First-principles data

cubic ruthenium monosilicide (space group Pm-3m), under a constant hydrostatic pressure of 4 GPa, in tension along [111], other stresses relaxed, stress and strain counted from the hydrostatic state
functional: r2SCAN
remark: past the first instability in r2SCAN
volume change (at 25% tensile strain): 9.8 %
volume change (at 27.5% tensile strain): 10.8 %
volume change (at 30% tensile strain): 11.7 %
volume change (at 32.5% tensile strain): 12.5 %

trigonal silicon nitride (space group P31c), α-Si3N4-type structure, in tension along [10-10], other stresses relaxed
functional: r2SCAN
volume change (at 1% tensile strain): 0.5 %
volume change (at 2.5% tensile strain): 1.3 %
volume change (at 5% tensile strain): 2.7 %
volume change (at 7.5% tensile strain): 4.2 %
volume change (at 10% tensile strain): 5.7 %
volume change (at 12.5% tensile strain): 7.3 %